Simulation summary

Within DFT-r2SCAN, W₂Fe₃Si (P6₃/mmc, #194) is found to have a magnetic anisotropy field μ₀H_K calculated self-consistently with r²SCAN of -37.4 T, a hardness parameter κ from self-consistent r2SCAN calculations of 0.00, a self-consistent r2SCAN energy-product limit of 0 kJ/m³ and a r2SCAN saturation magnetization μ_0M_s of 1.13 T.

FeNiPdPt (P42/mmc) was studied in DFT-r2SCAN, where its magnetic anisotropy field μ₀H_K calculated self-consistently with r²SCAN equals -2.9 T, its hardness parameter κ from self-consistent r2SCAN calculations equals 0.00, its self-consistent r2SCAN energy-product limit equals 0 kJ/m³ and its r2SCAN saturation magnetization μ_0M_s equals 1.10 T.